Simulation summary

rigid-ion Morse (force field) gives pyrochlore-type scandium pyrosilicate (under +6.75% shear between [001] and [110]) an energy relative to the unstrained cell of 3.509 meV/atom and a shear stress of 2.134 GPa.

TM gives AgAlTe2 (Pna21) a hole mass (harmonic mean over directions) of 0.359 m_e.

PBEsol gives Mg4Sc5Ni (P4/mmm) a formation energy of -0.12 eV per atom.

PET-MAD-S 1.6 (machine-learned potential) gives Ta2WMo5 (I4/mmm) a shear modulus (Hill average) of 96.91 GPa, a Young's modulus (Hill average) of 248.2 GPa, an elastic constant C11 of 315.2 GPa, an elastic constant C12 of 137.7 GPa, an elastic constant C13 of 115.6 GPa and an elastic constant C33 of 327.1 GPa.

HSE06 predicts that CaIn (Pm-3m) (fixed CaLi cell) (remark: doubtful) has a Poisson's ratio (Hill average) of 0.165.

HSE06 predicts that AuZnAs (F-43m) has a calculated band gap of 0.00 eV.

r²SCAN predicts that RuCuAl4 (C2/m) has a volume of 13.8 Å³ per atom.

MACE-MPA-0 (machine-learned potential) predicts that CuInNiSn2 (P3m1) has a volume of 19.9 Å³ per atom.

rMGGAC gives Ga2Al4P3Sb3 (P-4m2) ((001) biaxial strain, ε = -3.6%) a calculated smallest direct gap of 1.265 eV.

r²SCAN predicts that Al8P7As (Fmm2) has an electron effective mass of 0.32 electron masses.

MACE-MPA-0 (machine-learned potential) predicts that TiNi2Si6 (P-3m1) has a formation energy of -0.34 eV per atom.

PET-OMat-S (machine-learned potential) gives MgZr4N5 (I4/m) a bulk modulus of 221 GPa.

r²SCAN predicts that Zr3In2S6 (C2/m) has a lattice constant a of 6.291 Å, a lattice constant b of 10.89 Å, a lattice constant c of 7.939 Å, a density of 4.402 g/cm³, a mean distance to the nearest neighbour of 2.680 Å and a β of the conventional cell of 105.3 °.

rVV10 gives NbMoSe4 (Pmmn) a volume of 22.0 Å³ per atom.

r²SCAN+D3(BJ) predicts that C10H7N3 (P-1) (+2.4% biaxial strain in the (010) plane) has an energy relative to the unstrained cell of 0.750 meV/atom and a mean in-plane stress, positive in tension of 0.501 GPa.

MACE-MPA-0 (machine-learned potential) gives La2NiAlO6 (R-3) a bulk modulus of 146 GPa.